Calculated properties

When HgPuI2 (space group R3m) is calculated with r2SCAN+rVV10, the shortest Pu–I bond length is 3.15 Å and the shortest Hg–I bond length is 3.84 Å.

When Nb4WMn5 (space group P4/mmm) is calculated with DFT (r2SCAN), the shortest W–Mn bond length is 2.59 Å and the shortest Nb–Mn bond length is 2.62 Å.

We ran DFT (r2SCAN) on Y3Ir2AuZn3 (space group P-62m) and found that its shortest Ir–Zn bond length is 2.70 Å, its shortest Au–Zn bond length is 2.71 Å and its shortest Y–Ir bond length is 2.91 Å.

When Tl2BaS2 (space group R-3m) is calculated with r2SCAN+rVV10, the shortest Tl–S bond length is 2.98 Å and the shortest Ba–S bond length is 3.14 Å.

We ran DFT (r2SCAN) on AgBi2VO6 (space group R3) and found that its shortest V–O bond length is 1.74 Å, its shortest Bi–O bond length is 2.18 Å and its shortest Ag–O bond length is 2.26 Å.

We ran r2SCAN+rVV10 on C13H21ClO4 (space group P-1) and found that its shortest H–O bond length is 0.98 Å, its shortest C–H bond length is 1.09 Å, its shortest C–O bond length is 1.22 Å, its shortest C–C distance is 1.50 Å and its shortest C–Cl bond length is 1.83 Å.

When C2H10Co2F4N2O6P2 (space group C2/c) is calculated with r2SCAN+rVV10, the shortest N–H bond length is 1.03 Å, the shortest H–C bond length is 1.09 Å, the shortest P–O bond length is 1.51 Å, the shortest P–F bond length is 1.58 Å, the shortest H–F bond length is 1.68 Å and the shortest Co–F bond length is 2.02 Å.

When C10H16N2S4 (space group P-1) is calculated with r2SCAN+rVV10, the shortest C–H bond length is 1.09 Å, the shortest C–N bond length is 1.32 Å and the shortest C–S bond length is 1.65 Å.

We ran DFT (r2SCAN) on YRhSn2 (space group Cmcm) and found that its shortest Rh–Sn bond length is 2.74 Å and its shortest Y–Rh bond length is 2.95 Å.

We ran DFT (r2SCAN) on Y2Pd3Ga4 (space group Cmce) and found that its shortest Pd–Ga bond length is 2.54 Å and its shortest Y–Pd bond length is 3.03 Å.

When Zr2MoGe6 (space group C222) is calculated with DFT (r2SCAN), the shortest Ge–Ge distance is 2.66 Å, the shortest Mo–Ge bond length is 2.67 Å and the shortest Zr–Ge bond length is 2.73 Å.

When Li4Ba2InSb3 (space group P-4m2) is calculated with r2SCAN+rVV10, the shortest Li–Sb bond length is 2.70 Å, the shortest Li–In bond length is 2.86 Å and the shortest Ba–Sb bond length is 3.57 Å.

When C14H8Li2O4 (space group P21/c) is calculated with r2SCAN+rVV10, the shortest H–C bond length is 1.08 Å, the shortest C–O bond length is 1.26 Å, the shortest C–C distance is 1.38 Å and the shortest Li–O bond length is 1.90 Å.

When K3Tl3VBr8 (space group R-3m) is calculated with r2SCAN+U+rVV10, the shortest V–Br bond length is 2.70 Å, the shortest K–Br bond length is 3.21 Å and the shortest Tl–Br bond length is 3.28 Å.

When Ag2InSe3 (space group Cc) is calculated with r2SCAN+rVV10, the shortest Ag–Se bond length is 2.56 Å and the shortest In–Se bond length is 2.58 Å.

We ran r2SCAN+U on MgPaPuO6 (space group P-31c) and found that its shortest Mg–O bond length is 2.11 Å, its shortest Pu–O bond length is 2.14 Å and its shortest Pa–O bond length is 2.20 Å.